Formula; Space group; Case; Theory; Result
Pd5SnTe2; -; nanosheet; rev-vdW-DF2; DOS near EF (about ±0.4 eV) 0.460 states/eV per atom
Ge2O3; -; S substituting for O in a sheet, 1 in 18; DFT-r2SCAN; ΔE_sub 3.02 eV
ZrFe3Ge2; P63/mmc; neutral Ge vacancy, 36-atom cell; r2SCAN+rVV10; "DOS near EF (about ±0.4 eV) 0.620 states/eV per atom; spin polarisation in the vicinity of the Fermi level -16.73 %; net spin magnetization integrated over the cell 42.47 μ_B; largest single-site spin moment (m_max) 2.933 μ_B"
Mg2RuFeO6; R3; -; SCAN+rVV10; largest single-site spin moment (m_max) 4.129 μ_B
Mg2ScTaO6; No. 146; zirconium dopant on a scandium site, 1 out of 4; PET-OMat-S+D3(BJ) (machine-learned potential); ΔE_sub 0.34 eV
CuGa5O8; F-43m; -; DFT-PBEsol; "DOS near EF (about ±0.4 eV) 0.446 states/eV per atom; spin polarisation in the vicinity of the Fermi level -14.17 %; largest single-site spin moment (m_max) 0.112 μ_B"
Rh5Co7; P3m1; -; DFT-HSE06; largest single-site spin moment (m_max) 2.324 μ_B
Ti2GaC MAX phase; P63/mmc; In substituting for Ti, 1 in 16; DFT-r2SCAN; "a-axis length 3.082 angstrom; c-axis lattice parameter 13.42 angstrom; mean distance between the dopant and its 3 nearest neighbours 2.398 angstrom; change in average atomic volume 1.362 %"